{"formula": "KNaI2Cl4", "sg": "P-1", "xc": "LDA", "remark": "doubtful: it includes the strain energy of another functional's geometry", "E_form [eV/atom]": -1.3}
{"formula": "TaW2B6", "sg": "R-3m", "xc": "r2SCAN", "DOS within ~0.4 eV of E_F [states/eV per atom]": 0.306, "highest Γ-point phonon frequency of the simulation cell [cm-1]": 899.8}
{"formula": "BAl2PAs2", "sg": "I-4m2", "xc": "PBEsol", "bulk modulus B_0 [GPa]": 92}
{"formula": "V2Pt3Zn", "sg": "P4/mmm", "xc": "PBEsol", "remark": "without LO-TO splitting", "highest-frequency Γ mode without LO–TO splitting [cm-1]": 308}
{"formula": "Ag2Cu3Al2", "sg": "C2/m", "xc": "r2SCAN+SOC", "average volume per atom [Å³/atom]": 14}
{"formula": "Sr3Ga2SnSi", "sg": "Imm2", "xc": "PET-OMAD-S (machine-learned potential)", "E_form [eV/atom]": -0.6}
{"formula": "CaMg3H4P4", "sg": "P2", "xc": "PBEsol", "ρ [g cm⁻³]": 1.947, "average nearest-neighbor distance [Å]": 1.815, "a [Å]": 6.413, "c [Å]": 6.872, "β angle of the conventional unit cell [°]": 95.62, "average first-shell bond length around the P site [Å]": 1.451}
{"formula": "chalcopyrite magnesium silicon arsenide", "sg": "I-42d", "case": "external pressure of 2 GPa", "xc": "PET-MAD-S 1.6 (machine-learned potential)", "average volume per atom [Å³/atom]": 23}
{"formula": "ScIn2N3", "sg": "Cmc21", "xc": "PBEsol", "remark": "doubtful", "direction-averaged optical dielectric constant": 7.387, "directionally averaged lattice thermal conductivity κ_L at 300 K [W/m·K]": 39.62, "isotropic average of the lattice thermal conductivity tensor at 300 K in the absence of isotopic disorder [W/m·K]": 39.79, "long-wavelength refractive index n_∞ averaged over polarisation directions": 2.718}
{"formula": "VTaC", "sg": "P21/m", "xc": "SevenNet-0 (machine-learned potential)", "bulk modulus B_0 [GPa]": 180}
{"formula": "Sn3GeS8", "sg": "P1", "xc": "PBEsol", "bulk modulus B_0 [GPa]": 15}
{"formula": "Mn3FeNi2", "sg": "P4/mmm", "case": "biaxially strained by +3% in the (110) plane", "xc": "BLYP", "remark": "doubtful: the cells may be in different spin or electronic states, so their differences needn't come from the stated change", "magnetic moment [μB per atom]": 2.3}
{"formula": "Na2LiTaSSe3", "sg": "Cm", "xc": "HSE06", "theoretical bandgap energy [eV]": 3.6}
{"formula": "PbZn4Te2Se3", "sg": "Cm", "xc": "PET-MAD-S 1.6 (machine-learned potential)", "bulk modulus B_0 [GPa]": 42}
{"formula": "BeAg2Br4", "sg": "I-42m", "xc": "GFN1-xTB (tight binding)", "minimum optical phonon frequency ω_min at the Γ point (imaginary modes negative) [cm-1]": 30.49}
{"formula": "LaAl2Si2", "sg": "P-3m1", "xc": "PBEsol", "DOS within ~0.2 eV of E_F [states/eV per atom]": 0.387}
{"formula": "Cd2Mg2SSe3", "sg": "P3m1", "xc": "PBEsol", "average volume per atom [Å³/atom]": 26}
{"formula": "titanium(IV) oxide-II", "case": "+2.4% uniaxial deformation along [010], cell otherwise fixed", "xc": "PBEsol", "strain energy [meV per atom]": 5.348, "uniaxial normal stress (compression negative) [GPa]": 6.804}
{"formula": "HgGaAlTe2Se2", "sg": "C2", "xc": "r2SCAN+D3(BJ)", "E_form [eV/atom]": -0.5}
{"formula": "SnGeS4", "sg": "I-4", "case": "biaxially strained by +1.5% in the (100) plane", "xc": "HSE06+BSE", "E_b (lowest direct exciton) [eV]": 0.376, "optical gap (lowest bright exciton) [eV]": 2.967, "index of refraction n at a wavelength of 589 nm accounting for electron-hole attraction": 2.583}
{"formula": "Cd3STe2", "sg": "Imm2", "case": "biaxially strained by -1% in the (001) plane", "xc": "HSE06", "remark": "without LO-TO splitting", "highest-frequency Γ mode without LO–TO splitting [cm-1]": 261}
{"formula": "Cd5Be3Se4Te4", "sg": "R3m", "xc": "MACE-MPA-0 (machine-learned potential)", "minimum optical phonon frequency ω_min at the Γ point (imaginary modes negative) [cm-1]": 14.03}
{"formula": "Ca2In4S5O3", "sg": "Cm", "xc": "SevenNet-0+D3(BJ) (machine-learned potential)", "Debye characteristic temperature from elastic data [K]": 296.9}
{"formula": "Cd4HgSeTe4", "sg": "I-4", "xc": "r2SCAN", "average volume per atom [Å³/atom]": 34}